formula & symmetry & method & electronic density of states near the Fermi level (within about 0.2 eV) [states/eV per atom] \\
\hline
Sn3IrLa & I4mm & HSE & 0.264 \\